First-principles data

Crystal  Symmetry  Case  Functional  Magnetic moment per atom [μ_B/atom]  experimental value
Mo<sub>3</sub>VS<sub>8</sub>  P-6m2, no. 187  +1.5% biaxial strain in the (0001) plane, other dimensions held  rev-vdW-DF2  0.06  -
ZrNi<sub>6</sub>Zn  P-6m2, no. 187  -  r²SCAN  0.09  -
PtNi<sub>3</sub>Cu<sub>2</sub>  P-3m1, no. 164  -  MVS  0.41  -
Mg<sub>2</sub>GdAg  I4/mmm, no. 139  at 1.5 GPa  GGA-PBEsol  0.00  -
H<sub>4</sub>NiNBr<sub>3</sub>  P6<sub>3</sub>, no. 173  -  LAK  0.22  -
EuLiP  P63/mmc  -  LDA  2.33  -
UNBr  P4/nmm, no. 129  -  r2SCAN+D3(BJ)  0.67  -
MnFeCoNi  R3m  +1.5% biaxial strain in the (0001) plane  GGA-PBEsol  0.88  unstrained MnFeCoNi (fcc, Fm-3m): saturation moment per atom 0.19 μB (as-cast, not at 0 K)